DFT results

Zr₆CN₅ (P3̄m1, trigonal), point defect V(N)⁰ (site 1 of 3), pure-element reservoirs, 36-atom supercell | MACE-MPA-0 (machine-learned potential) | E_form 3.23 eV
RbO (Immm, orthorhombic) | WC (remark: doubtful: it includes the strain energy of another functional's geometry) | ΔHf -1.05 eV/atom [observed: formation enthalpy = -478.66 kJ/mol for Rb2O2 (298 K)]
Al₄GaScIn₂O₁₂ (P1, triclinic) | DFT (PBEsol) | mean separation ⟨d⟩ between scandium and its 6 closest neighbors 2.121 Å
2H-MoTe2 (P63/mmc) | DFT (LDA) | calculated largest spacing between adjacent energy levels near the Fermi level 0.646 eV | calculated HOMO-LUMO energy gap ΔEHL 0.646 eV [observed: band gap = 1.0 eV (2H, indirect, bulk)]